Computed values

When MgNbFe4 in No. 216 is calculated with r²SCAN with spin–orbit coupling, the orbital moment per Nb atom (M ∥ a) is -0.026 μ_B and the orbital moment per Fe atom (M ∥ a) is 0.043 μ_B.